{"formula": "monoclinic Cs2K2Cd2Te3Se", "sg": "C2", "xc": "r²SCAN", "remark": "without LO-TO splitting", "top optical phonon [cm⁻¹]": 228}
{"formula": "tetragonal Ti2NbN3", "sg": "I4/mmm", "xc": "GGA-PBEsol", "remark": "without LO-TO splitting", "top optical phonon [cm⁻¹]": 615}
{"formula": "orthorhombic Be2Hg2STe3", "sg": "Pmm2", "xc": "GGA-PBEsol", "remark": "without LO-TO splitting", "top optical phonon [cm⁻¹]": 485}
{"formula": "monoclinic NbWTe4", "sg": "Cm", "xc": "rVV10", "remark": "without LO-TO splitting", "top optical phonon [cm⁻¹]": 241}